Computed values

PBE predicts that cubic ordered Sn<sub>0.125</sub>Si<sub>0.875</sub> in P-43m, cubic has a highest Γ-point phonon frequency of the simulation cell of 470.5 1/cm and an enthalpy of mixing ΔH<sub>mix</sub> with respect to pure Fd-3m silicon and Fd-3m tin of 78.06 meV atom⁻¹.
PET-MAD-S 1.6 (machine-learned potential) predicts that rhombohedral ordered Si<sub>2.5</sub>Ge<sub>0.5</sub>N<sub>4</sub> in R-3m, rhombohedral has a highest Γ-point phonon frequency of the simulation cell of 950.0 1/cm and a Ge<sub>3</sub>N<sub>4</sub>–Si<sub>3</sub>N<sub>4</sub> mixing energy (Fd-3m endmembers as reference) of 28.72 meV atom⁻¹.
PBE predicts that CuAu-ordered GaSb<sub>0.5</sub>As<sub>0.5</sub> in P-4m2, tetragonal has a highest Γ-point phonon frequency of the simulation cell of 220.0 1/cm.
PBEsol gives AlIn3PAs3 in Pm a highest Γ-point phonon frequency of the simulation cell of 389.8 1/cm and an In<sub>4</sub>PAs<sub>3</sub>–Al<sub>4</sub>PAs<sub>3</sub> mixing energy (Pm endmembers as reference) of 10.11 meV atom⁻¹.